With v2-sregTM, we obtain for CaZrIr2(110) (space group No. 123) (11.4 Å slab) a work function of 3.8 eV. With GGA-PBEsol, we obtain for a neutral cesium vacancy defect (VCs) in CsNaHgTe2 (space group No. 12) (supercell size: 30 atoms) (remark: doubtful: the moment doesn't fit the electron count, so bands are partly filled on this k-mesh) a calculated largest spacing between adjacent energy levels near the Fermi level of 1.540 eV and a calculated gap between the highest occupied and lowest unoccupied levels of 0.000 eV. Calculations on Au2Cu3InSn6(10-10) (space group No. 164) (11.2 Å slab) with HSE12 (remark: doubtful: it includes the strain energy of another functional's geometry) yield an E_surf of 0.6 J/m^2. Calculations on RuCu4Al10 (space group No. 139) with HSE yield an electronic density of states near the Fermi level (within about 0.4 eV) of 0.303 states/eV per atom. Calculations on Zr6AuAg(100) (space group No. 139) (6.7 Å slab) with PET-OMat-S (machine-learned potential) yield an E_surf of 1.5 J/m^2. Calculations on the (11-20) surface of RbSbTe2 (space group R3m) (6.7 Å film) with GW (G₀W₀@PBEsol) yield a calculated minimum vertical band gap of 1.988 eV. With optB86b-vdW, we obtain for Sr2Pt4NiGe3 (space group No. 115) an electronic density of states near the Fermi level (within about 0.4 eV) of 0.721 states/eV per atom. Calculations on the (100) surface of ScAsTe (space group P4/nmm) (9.7 Å film) with GGA-PBEsol yield a work function of 4.5 eV. Calculations on TaNb2Mo5(100) (space group No. 139) (11.2 Å slab) with r²SCAN yield an electronic density of states near the Fermi level (within about 0.2 eV) of 0.709 states/eV per atom. Calculations on a neutral N interstitial in Ti2MoPd (space group Fm-3m) (32-atom cell) with r²SCAN yield a largest displacement magnitude among host-lattice atoms of 0.442 Å. With GGA-PBEsol, we obtain for silicon at the gallium position (SiGa) in Ni3Zn3Ga (space group No. 166) (sublattice concentration 1/4) a ΔE_sub of -0.2 eV. Calculations on Hf5VRu4 (space group No. 123) with HISS (remark: not the ground state; doubtful) yield an electronic density of states near the Fermi level (within about 0.2 eV) of 0.355 states/eV per atom. With optB88-vdW, we obtain for bromine at the oxygen position (BrO) (site 1 of 2) in ScAlO3 perovskite (sublattice concentration 1/24) (remark: doubtful: the cell, or its vacuum, may be too small for this result) a maximum atom-resolved spin moment of 0.394 μ_B. With r²SCAN, we obtain for K2TiBr4I2 (space group C2/m) a formation energy per atom of -1.7 eV/atom. With r²SCAN, we obtain for In4PAs2Sb (space group No. 1) an a-axis lattice constant of 4.358 Å, a lattice parameter b of 7.557 Å and a c of 7.568 Å. With r²SCAN, we obtain for Ge3Se2Te(010) (space group No. 11) (10.1 Å slab) (remark: doubtful: it includes the strain energy of another functional's geometry) an E_surf of 0.2 J/m^2. Calculations on ordered TiIn0.5Al0.5 (space group No. 123) with HSE yield a mean atomic volume of 17 A^3/atom. Calculations on Zr2NiGe2 (space group C2/m) with PET-OMat-S (machine-learned potential) (remark: without LO-TO splitting) yield a highest-frequency Γ mode without LO–TO splitting of 297 cm^-1. With GGA-PBEsol, we obtain for a neutral Sb-on-Cu antisite in AgCuSbS4 (space group Imma) (28-atom cell) an electronic density of states near the Fermi level (within about 0.4 eV) of 0.469 states/eV per atom. Calculations on Mg3IrAu2 (space group No. 123) with HSE03 yield an electronic density of states near the Fermi level (within about 0.2 eV) of 0.237 states/eV per atom. With r²SCAN, we obtain for Mg5Pt4Zn4 (space group No. 2) an a-axis lattice constant of 3.951 Å, a lattice parameter b of 7.678 Å and a c of 7.678 Å. With r²SCAN, we obtain for BaVS3(110) (space group No. 20) (17.2 Å slab) a nearest-neighbor distance averaged over all atoms of 2.429 Å, a slab thickness d between the centres of the outermost atoms of 16.52 Å and a closest atom–atom distance of 2.109 Å. Calculations on ordered W0.5Mo0.5Ge(11-20) (space group No. 187) (6.3 Å slab) with HSE yield a calculated band gap of 0.0 eV. With r2SCAN-L, we obtain for Ca2VO3 (space group No. 71) a maximum atom-resolved spin moment of 2.468 μ_B. With PBEsol+D3(BJ), we obtain for a neutral zinc vacancy defect (VZn) in CdZnIn4O8 (space group No. 160) (56-atom host supercell, chemical potentials taken from the elemental phases) (remark: doubtful: it includes the strain energy of another functional's geometry) an E_f of 6.3 eV. With GGA-PBEsol, we obtain for Nb4Mo3Ru (space group No. 47) an electronic density of states near the Fermi level (within about 0.4 eV) of 0.595 states/eV per atom. Calculations on the (010) surface of La6BiSe5 (space group C2/m) (13.0 Å film) with GGA-PBEsol yield an E_surf of 1.0 J/m^2. With GGA-PBEsol, we obtain for a neutral molybdenum vacancy defect (VMo) in Mo2GaB (space group No. 194) (32-atom host supercell, chemical potentials taken from the elemental phases) an E_f of 2.5 eV. Calculations on Sn5Ge7 (space group P-4m2) with r²SCAN yield an a-axis lattice constant of 4.277 Å and a c of 18.24 Å. With r²SCAN, we obtain for Zr3Pd4P2As2 (space group No. 121) a m_e* of 0.50 m0. Calculations on CoPS (space group No. 29) with SevenNet-0 (machine-learned potential) yield a compression modulus of 126 GPa. With GGA-PBEsol, we obtain for the (10-11) surface of D019 Ti3Sn (space group P63/mmc) (6.9 Å film) an E_surf of 2.1 J/m^2.